DFT results

Task: estimate the r²SCAN result for a neutral As-on-Zr antisite in ZrTiAs2 [R3m] (28-atom cell).
Answer: density of states within about 0.4 eV of the Fermi level 0.362 states/eV per atom

Task: estimate the N12 result for a neutral S-site vacancy (site 2 of 3) in La3CdAlS7 [P63, #173] (pure-element reservoirs, 24-atom supercell) (remark: doubtful: it includes the strain energy of another functional's geometry).
Answer: formation energy 2.55 eV